crystal & space group & case & theory & remark & result \\
\hline
Pd-Co compound PdCo$_{5}$ & P$\bar{6}$m2, hexagonal & biaxial ε$_{∥}$ = -1.2%, (11$\bar{2}$0) plane & DFT (PBE) & - & out-of-plane strain ε$_{⊥}$ for the (11$\bar{2}$0) orientation 1.082 % \\
La-Fe-Sn compound LaFe$_{3}$Sn$_{2}$ & P6/mmm, hexagonal & biaxial ε$_{∥}$ = +1.6%, (0001) plane & r2SCAN meta-GGA & - & calculated band gap 0.00 eV \\
Li2MnCoAs2 & P-4m2 & +1.6% uniaxial strain along [100] & DFT (PBE) & doubtful & c-axis length 6.198 Å; calculated density 5.059 g/cm³; nearest-neighbor distance averaged over all atoms 2.488 Å; shortest Li–X distance (X in the first shell) 2.680 Å; longest Li–X distance (X = first-shell neighbor) 2.845 Å; mean transverse strain ε$_{trans}$ -0.330 % \\
lithium molybdenum sulfide LiMoS$_{2}$ & R$\bar{3}$m, rhombohedral & - & PET-OMAD-S (machine-learned potential) & - & C$_{44}$ 39.99 GPa; Poisson's ratio (Voigt–Reuss–Hill average) 0.282; aggregate compressional wave velocity V$_{P}$ 5.393 km/s; transverse acoustic velocity v$_{T}$ in polycrystalline form 2.972 km/s; Debye temperature Θ$_{D}$ from the average sound velocity 401.8 K \\